Computed values

- amorphous InGaZnO4 (a-InGaZnO4), O atom (bonded to 2 In and 1 Ga; 3.51 Å from the defect) at an O vacancy (charge 0; the missing O was bonded to 2 In and 1 Zn; nearest metals In at 1.7 Å, In at 2.0 Å, Zn at 2.6 Å, Ga at 3.4 Å and Ga at 3.7 Å): HSE06 on r2SCAN geometries (remark: such values missed their lab check; a learned potential made the glass) C_Q (e²qQ/h) of ¹⁷O 3.71 MHz